Relaxed structures from a DFT study of interstitial Al at the 90° Shockley partial in Si (Fd-3m)

They can include metastable forms and reference structures, such as a clean host or a free molecule. Learned potentials proposed many of the starting structures, and made any amorphous part.

The defect in the dipole's cell (AlSi576, net moment 1 μB), relaxed in r2SCAN:
577
Lattice="18.8433 -18.9121 -0.0004 21.0148 18.9121 -0.0003 0 0 15.3992" pbc="T T T"
Si 16.477 -12.982 0.031
Si 23.091 -12.993 0.039
Si 18.689 -12.198 0.029
Si 25.262 -12.156 0.035
Si 11.937 -9.846 0.022
Si 7.475 -6.662 0.045
Si 9.704 -5.791 0.041
Si 30.762 3.392 0.038
Si 30.738 5.803 0.031
Si 32.967 6.67 0.034
Si 26.266 9.031 0.012
Si 28.499 9.851 0.027
Si 15.174 12.172 0.011
Si 21.759 12.204 0.027
Si 17.353 12.993 0.017
Si 23.973 12.992 0.04
Si 21.019 -16.154 0.085
Si 16.587 -15.341 0.063
Si 9.691 -3.375 0.062
Si 31.817 -2.923 0.064
Si 5.072 -2.753 0.097
Si 38.023 -0.393 0.115
Si 35.799 0.419 0.123
Si 35.398 2.768 0.061
Si 8.65 2.9 0.125
Si 4.35 3.567 0.092
Si 17.264 15.342 0.054
Si 23.877 15.352 0.076
Si 19.44 16.155 0.066
Si 4.749 -0.396 0.245
Si 2.496 0.4 0.164
Si 31.451 -0.637 0.404
Si 9.089 0.621 0.527
Si 29.245 -0.637 1.386
Si 11.353 0.631 1.425
Si 15.723 -0.396 1.692
Si 24.671 0.39 1.747
Si 26.43 -3.564 1.829
Si 13.14 -3.474 1.821
Si 19.885 -3.546 1.834
Si 28.655 -2.873 1.804
Si 15.437 -2.742 1.82
Si 22.12 -2.748 1.833
Si 22.403 -0.398 1.782
Si 17.979 0.396 1.759
Si 18.281 2.744 1.819
Si 11.776 2.912 1.783
Si 20.522 3.545 1.838
Si 13.989 3.601 1.802
Si 14.054 5.94 1.841
Si 15.305 -9.829 1.92
Si 21.952 -9.843 1.917
Si 28.523 -9.788 1.869
Si 17.534 -9.052 1.912
Si 10.821 -9.025 1.95
Si 24.148 -9.033 1.91
Si 30.735 -6.759 1.869
Si 17.556 -6.69 1.874
Si 24.165 -6.688 1.877
Si 32.926 -5.978 1.944
Si 13.082 -5.854 1.875
Si 19.786 -5.905 1.871
Si 26.373 -5.907 1.856
Si 25.003 2.724 1.862
Si 27.331 3.405 1.879
Si 27.374 5.811 1.915
Si 20.635 5.904 1.871
Si 16.26 6.708 1.863
Si 22.872 6.688 1.887
Si 9.69 6.807 1.861
Si 16.283 9.052 1.898
Si 22.904 9.053 1.917
Si 11.903 9.832 1.869
Si 25.136 9.837 1.93
Si 18.481 9.852 1.909
Si 18.446 12.206 1.944
Si 17.714 -16.142 1.999
Si 19.909 -15.349 2.003
Si 13.126 -12.993 1.96
Si 19.798 -12.993 1.962
Si 15.347 -12.196 1.951
Si 21.994 -12.197 1.958
Si 10.826 -6.621 1.953
Si 6.32 -5.891 1.975
Si 32.88 -3.649 1.993
Si 6.246 -3.518 2.011
Si 35.021 -2.771 1.984
Si 8.465 -2.651 2.023
Si 32.031 2.691 1.968
Si 5.445 2.768 2.029
Si 34.237 3.552 1.979
Si 7.572 3.664 2.037
Si 7.513 5.996 1.967
Si 29.62 6.629 1.952
Si 29.617 9.032 1.951
Si 25.11 12.21 1.96
Si 20.645 12.998 1.956
Si 20.546 15.354 1.992
Si 22.742 16.148 2.007
Si 1.436 -0.402 2.084
Si 34.815 -0.407 2.063
Si 32.619 0.376 2.13
Si 39.053 0.411 2.06
Si 5.81 0.42 2.197
Si 8.088 -0.313 2.385
Si 12.365 -0.304 3.418
Si 29.443 0.34 3.548
Si 14.655 0.407 3.593
Si 12.019 -2.647 3.738
Si 25.462 -0.526 3.729
Si 19.048 -0.404 3.687
Si 21.295 0.401 3.698
Si 14.995 2.751 3.718
Si 17.217 3.541 3.746
Si 10.775 3.761 3.733
Si 18.635 -9.851 3.844
Si 25.232 -9.817 3.84
Si 20.845 -9.067 3.838
Si 14.185 -9.034 3.842
Si 27.428 -9.032 3.796
Si 14.2 -6.659 3.804
Si 20.857 -6.717 3.803
Si 27.428 -6.708 3.785
Si 29.642 -5.998 3.785
Si 16.45 -5.9 3.795
Si 23.064 -5.929 3.8
Si 29.641 -3.678 3.768
Si 23.135 -3.59 3.768
Si 16.539 -3.539 3.751
Si 18.796 -2.755 3.754
Si 25.344 -2.84 3.764
Si 21.607 2.748 3.759
Si 28.593 2.671 3.79
Si 23.877 3.531 3.769
Si 17.325 5.898 3.783
Si 23.984 5.895 3.807
Si 10.783 6.067 3.772
Si 13.001 6.746 3.77
Si 19.542 6.696 3.797
Si 26.241 6.661 3.819
Si 26.263 9.045 3.848
Si 13.003 9.067 3.788
Si 19.574 9.055 3.83
Si 15.2 9.841 3.827
Si 21.791 9.845 3.843
Si 21.019 -16.153 3.939
Si 16.578 -15.347 3.919
Si 16.469 -12.989 3.885
Si 23.092 -12.99 3.89
Si 18.681 -12.207 3.882
Si 25.263 -12.152 3.885
Si 11.952 -9.824 3.874
Si 7.477 -6.661 3.894
Si 9.706 -5.79 3.891
Si 9.693 -3.374 3.912
Si 5.072 -2.752 3.948
Si 31.778 -2.821 3.891
Si 35.386 2.765 3.923
Si 30.86 3.469 3.897
Si 4.35 3.568 3.944
Si 30.783 5.858 3.882
Si 33.001 6.702 3.886
Si 28.5 9.853 3.876
Si 15.171 12.176 3.868
Si 21.759 12.205 3.877
Si 17.348 13.001 3.873
Si 23.974 12.992 3.889
Si 17.257 15.354 3.916
Si 23.877 15.352 3.928
Si 19.434 16.159 3.924
Si 37.999 -0.39 3.995
Si 2.494 0.401 4.024
Si 35.762 0.414 4.023
Si 8.65 2.899 3.974
Si 31.607 -0.455 4.061
Si 4.747 -0.395 4.099
Si 9.091 0.62 4.376
Al 27.317 0.509 4.804
Si 11.356 0.631 5.274
Si 15.727 -0.396 5.543
Si 17.984 0.394 5.612
Si 24.437 0.37 5.64
Si 11.777 2.912 5.632
Si 28.523 -9.79 5.716
Si 30.734 -6.772 5.706
Si 17.545 -6.7 5.727
Si 24.15 -6.706 5.729
Si 13.083 -5.853 5.726
Si 19.772 -5.917 5.724
Si 26.356 -5.935 5.714
Si 19.859 -3.562 5.691
Si 26.396 -3.6 5.698
Si 13.141 -3.473 5.672
Si 28.606 -2.897 5.697
Si 22.083 -2.767 5.691
Si 15.438 -2.742 5.671
Si 22.234 -0.413 5.674
Si 18.282 2.742 5.668
Si 24.972 2.699 5.676
Si 20.52 3.544 5.684
Si 27.3 3.459 5.682
Si 13.991 3.6 5.651
Si 14.055 5.939 5.69
Si 20.635 5.904 5.718
Si 27.362 5.866 5.736
Si 16.261 6.707 5.712
Si 22.871 6.691 5.73
Si 9.69 6.805 5.709
Si 16.282 9.052 5.747
Si 11.905 9.821 5.709
Si 13.115 -13.008 5.819
Si 19.794 -12.998 5.814
Si 15.337 -12.206 5.807
Si 21.99 -12.204 5.81
Si 21.945 -9.852 5.768
Si 15.298 -9.838 5.773
Si 17.526 -9.06 5.765
Si 10.822 -9.021 5.801
Si 24.14 -9.046 5.762
Si 10.828 -6.619 5.805
Si 6.321 -5.892 5.824
Si 32.906 -5.943 5.779
Si 32.842 -3.599 5.821
Si 34.992 -2.748 5.839
Si 29.302 -0.668 5.825
Si 34.217 3.535 5.847
Si 7.513 5.995 5.816
Si 29.619 6.636 5.798
Si 29.619 9.036 5.801
Si 22.904 9.055 5.764
Si 25.136 9.838 5.775
Si 18.481 9.853 5.758
Si 18.445 12.207 5.794
Si 25.111 12.21 5.809
Si 20.644 12.999 5.806
Si 20.542 15.355 5.845
Si 17.709 -16.145 5.855
Si 19.904 -15.353 5.856
Si 6.248 -3.519 5.861
Si 8.467 -2.651 5.873
Si 1.428 -0.404 5.943
Si 34.668 -0.393 5.947
Si 39.039 0.408 5.93
Si 32 2.688 5.859
Si 5.446 2.767 5.879
Si 7.572 3.663 5.886
Si 22.74 16.147 5.859
Si 5.813 0.419 6.048
Si 32.392 0.343 6.098
Si 8.09 -0.313 6.235
Si 12.368 -0.304 7.269
Si 14.658 0.407 7.445
Si 27.775 0.392 7.364
Si 25.544 -0.416 7.54
Si 27.418 -9.059 7.647
Si 27.413 -6.743 7.636
Si 29.635 -6.083 7.635
Si 16.44 -5.908 7.648
Si 23.076 -5.906 7.649
Si 29.628 -3.789 7.607
Si 23.154 -3.555 7.62
Si 16.529 -3.546 7.607
Si 18.784 -2.76 7.614
Si 25.366 -2.766 7.611
Si 12.02 -2.646 7.589
Si 19.009 -0.405 7.569
Si 21.236 0.409 7.603
Si 28.38 2.689 7.637
Si 14.996 2.75 7.569
Si 21.6 2.751 7.609
Si 17.219 3.539 7.596
Si 23.875 3.534 7.609
Si 10.777 3.762 7.582
Si 17.326 5.896 7.632
Si 23.979 5.9 7.649
Si 10.784 6.068 7.621
Si 13.002 6.747 7.618
Si 19.543 6.696 7.646
Si 13.002 9.069 7.636
Si 16.466 -12.993 7.738
Si 23.088 -12.998 7.741
Si 18.679 -12.207 7.734
Si 25.258 -12.164 7.736
Si 11.932 -9.852 7.724
Si 18.636 -9.849 7.695
Si 25.222 -9.833 7.691
Si 14.169 -9.052 7.694
Si 20.849 -9.06 7.689
Si 7.477 -6.66 7.744
Si 14.19 -6.672 7.656
Si 20.866 -6.705 7.654
Si 9.706 -5.79 7.741
Si 30.734 3.377 7.748
Si 30.725 5.793 7.733
Si 26.234 6.671 7.664
Si 32.957 6.661 7.737
Si 19.575 9.054 7.678
Si 26.259 9.051 7.698
Si 21.791 9.844 7.692
Si 15.196 9.854 7.668
Si 28.498 9.853 7.726
Si 15.16 12.193 7.702
Si 21.759 12.204 7.726
Si 17.342 13.006 7.719
Si 23.974 12.991 7.738
Si 21.017 -16.158 7.789
Si 16.571 -15.351 7.774
Si 9.694 -3.374 7.762
Si 31.738 -2.862 7.754
Si 5.073 -2.753 7.798
Si 35.377 2.757 7.782
Si 8.652 2.899 7.823
Si 4.348 3.563 7.794
Si 17.242 15.358 7.76
Si 23.878 15.351 7.777
Si 19.422 16.158 7.773
Si 4.75 -0.397 7.949
Si 37.951 -0.397 7.85
Si 2.495 0.398 7.875
Si 35.69 0.399 7.887
Si 31.212 -0.576 7.985
Si 9.095 0.621 8.225
Si 28.973 -0.592 9.123
Si 11.358 0.632 9.123
Si 15.713 -0.396 9.406
Si 19.873 -3.551 9.543
Si 26.409 -3.594 9.53
Si 13.137 -3.476 9.524
Si 28.619 -2.894 9.487
Si 15.433 -2.744 9.526
Si 22.103 -2.746 9.543
Si 22.331 -0.393 9.507
Si 17.963 0.397 9.486
Si 24.567 0.412 9.49
Si 18.28 2.744 9.521
Si 24.953 2.75 9.547
Si 11.779 2.914 9.482
Si 20.52 3.548 9.539
Si 13.993 3.601 9.502
Si 14.056 5.94 9.539
Si 21.946 -9.85 9.618
Si 15.293 -9.845 9.622
Si 28.522 -9.799 9.568
Si 17.523 -9.062 9.615
Si 24.141 -9.044 9.611
Si 30.739 -6.796 9.564
Si 17.548 -6.699 9.577
Si 24.153 -6.701 9.576
Si 32.907 -5.959 9.632
Si 13.079 -5.857 9.577
Si 19.778 -5.91 9.575
Si 26.357 -5.931 9.555
Si 27.254 3.5 9.559
Si 20.634 5.906 9.569
Si 27.335 5.872 9.595
Si 16.262 6.709 9.558
Si 22.87 6.691 9.58
Si 9.691 6.798 9.56
Si 16.281 9.055 9.588
Si 22.903 9.054 9.613
Si 11.907 9.803 9.566
Si 25.134 9.841 9.628
Si 18.481 9.852 9.606
Si 18.443 12.207 9.639
Si 17.709 -16.147 9.703
Si 19.904 -15.354 9.705
Si 13.095 -13.026 9.665
Si 19.794 -12.998 9.663
Si 15.322 -12.216 9.655
Si 21.99 -12.203 9.66
Si 10.815 -9.03 9.65
Si 10.824 -6.625 9.655
Si 6.321 -5.892 9.674
Si 32.839 -3.62 9.673
Si 6.249 -3.519 9.71
Si 34.982 -2.758 9.69
Si 8.468 -2.651 9.722
Si 31.956 2.64 9.693
Si 5.447 2.765 9.728
Si 34.181 3.513 9.689
Si 7.573 3.661 9.736
Si 7.513 5.991 9.666
Si 29.6 6.623 9.65
Si 29.612 9.028 9.652
Si 25.111 12.211 9.659
Si 20.644 12.997 9.654
Si 20.541 15.353 9.69
Si 22.739 16.143 9.707
Si 1.421 -0.407 9.787
Si 34.582 -0.415 9.814
Si 39.028 0.404 9.768
Si 32.262 0.277 9.917
Si 5.82 0.419 9.895
Si 8.095 -0.313 10.083
Si 12.36 -0.303 11.123
Si 27.982 0.309 11.148
Si 25.701 -0.402 11.349
Si 14.646 0.41 11.302
Si 29.638 -3.741 11.432
Si 25.403 -2.747 11.447
Si 12.016 -2.647 11.44
Si 19.049 -0.402 11.413
Si 21.297 0.407 11.44
Si 14.995 2.753 11.422
Si 17.219 3.544 11.449
Si 10.776 3.76 11.433
Si 18.639 -9.846 11.543
Si 25.228 -9.826 11.539
Si 14.168 -9.053 11.543
Si 20.853 -9.054 11.538
Si 27.423 -9.05 11.495
Si 14.192 -6.672 11.505
Si 20.876 -6.696 11.503
Si 27.42 -6.731 11.48
Si 29.637 -6.047 11.469
Si 16.444 -5.906 11.497
Si 23.089 -5.894 11.497
Si 16.535 -3.543 11.457
Si 23.183 -3.539 11.465
Si 18.793 -2.755 11.464
Si 28.39 2.646 11.456
Si 21.6 2.757 11.466
Si 23.862 3.548 11.478
Si 17.325 5.901 11.482
Si 23.972 5.909 11.508
Si 10.783 6.064 11.473
Si 13.002 6.741 11.472
Si 19.544 6.696 11.499
Si 26.225 6.679 11.524
Si 13.005 9.059 11.492
Si 19.575 9.054 11.528
Si 15.2 9.839 11.517
Si 21.793 9.84 11.543
Si 15.169 12.174 11.547
Si 21.022 -16.156 11.635
Si 16.565 -15.353 11.617
Si 16.464 -12.993 11.583
Si 23.092 -12.994 11.589
Si 18.678 -12.206 11.581
Si 25.262 -12.159 11.585
Si 11.931 -9.855 11.573
Si 7.476 -6.661 11.594
Si 9.704 -5.791 11.591
Si 9.692 -3.375 11.613
Si 31.771 -2.885 11.628
Si 5.073 -2.754 11.645
Si 35.368 2.753 11.619
Si 30.731 3.368 11.589
Si 4.352 3.566 11.642
Si 30.723 5.786 11.582
Si 32.954 6.658 11.585
Si 26.257 9.056 11.553
Si 28.497 9.853 11.576
Si 21.76 12.201 11.574
Si 17.345 13 11.568
Si 23.976 12.986 11.59
Si 23.879 15.347 11.625
Si 17.247 15.352 11.605
Si 19.426 16.156 11.618
Si 37.947 -0.398 11.687
Si 2.506 0.4 11.71
Si 35.68 0.394 11.713
Si 8.651 2.898 11.674
Si 4.755 -0.397 11.791
Si 31.311 -0.604 11.975
Si 9.089 0.62 12.077
Si 29.063 -0.616 12.976
Si 11.351 0.632 12.976
Si 15.723 -0.395 13.249
Si 28.649 -2.896 13.343
Si 22.402 -0.39 13.345
Si 17.98 0.397 13.324
Si 24.671 0.401 13.312
Si 11.776 2.913 13.333
Si 28.522 -9.794 13.417
Si 30.735 -6.778 13.405
Si 17.555 -6.694 13.426
Si 24.163 -6.694 13.424
Si 13.08 -5.856 13.425
Si 19.787 -5.903 13.423
Si 26.368 -5.923 13.403
Si 26.432 -3.585 13.372
Si 13.138 -3.475 13.372
Si 19.888 -3.544 13.389
Si 15.435 -2.742 13.373
Si 22.124 -2.739 13.387
Si 18.283 2.745 13.374
Si 24.977 2.745 13.393
Si 20.523 3.547 13.397
Si 27.28 3.48 13.394
Si 13.99 3.602 13.354
Si 14.055 5.941 13.395
Si 20.634 5.906 13.424
Si 27.346 5.858 13.439
Si 16.26 6.709 13.411
Si 22.871 6.691 13.441
Si 9.69 6.802 13.41
Si 16.282 9.054 13.442
Si 11.904 9.817 13.412
Si 17.716 -16.143 13.543
Si 19.909 -15.349 13.55
Si 13.104 -13.016 13.512
Si 19.799 -12.994 13.509
Si 15.33 -12.209 13.502
Si 21.994 -12.199 13.507
Si 15.298 -9.839 13.471
Si 21.951 -9.845 13.467
Si 17.529 -9.056 13.463
Si 10.816 -9.028 13.499
Si 24.146 -9.037 13.459
Si 10.825 -6.624 13.503
Si 32.923 -5.992 13.482
Si 6.32 -5.893 13.525
Si 32.876 -3.666 13.523
Si 35.003 -2.766 13.541
Si 31.977 2.658 13.539
Si 34.199 3.525 13.534
Si 7.513 5.993 13.516
Si 29.605 6.625 13.498
Si 29.613 9.029 13.501
Si 22.903 9.054 13.469
Si 18.482 9.85 13.456
Si 25.137 9.832 13.488
Si 18.447 12.203 13.486
Si 25.111 12.205 13.515
Si 20.646 12.994 13.502
Si 20.546 15.35 13.535
Si 6.247 -3.52 13.56
Si 8.465 -2.652 13.572
Si 1.441 -0.404 13.62
Si 39.059 0.41 13.587
Si 5.447 2.766 13.578
Si 7.573 3.662 13.586
Si 22.742 16.145 13.552
Si 34.652 -0.415 13.672
Si 5.814 0.419 13.745
Si 32.372 0.315 13.815
Si 8.089 -0.314 13.935
Si 12.361 -0.304 14.969
Si 28.09 0.325 15.016
Si 14.649 0.408 15.145
Si 19.063 -0.403 15.249
Si 25.781 -0.403 15.206
Si 27.424 -9.043 15.345
Si 27.424 -6.722 15.333
Si 29.644 -6.041 15.323
Si 16.447 -5.903 15.344
Si 23.098 -5.887 15.345
Si 29.659 -3.735 15.295
Si 16.539 -3.541 15.302
Si 23.196 -3.532 15.312
Si 18.797 -2.754 15.307
Si 25.422 -2.741 15.291
Si 12.016 -2.647 15.288
Si 21.319 0.4 15.267
Si 21.617 2.75 15.318
Si 28.43 2.66 15.303
Si 14.994 2.751 15.27
Si 17.216 3.543 15.298
Si 23.89 3.53 15.334
Si 10.775 3.763 15.283
Si 17.324 5.9 15.333
Si 10.783 6.068 15.324
Si 19.541 6.698 15.349
Si 12.999 6.753 15.323
Si 13 9.076 15.343
Si 18.646 -9.839 15.392
Si 25.229 -9.823 15.389
Si 14.174 -9.046 15.391
Si 20.859 -9.048 15.386
Si 14.195 -6.667 15.353
Si 20.884 -6.69 15.351
Si 23.984 5.894 15.363
Si 26.247 6.639 15.388
Si 19.574 9.056 15.38
Si 15.201 9.839 15.374
Si 21.791 9.844 15.395
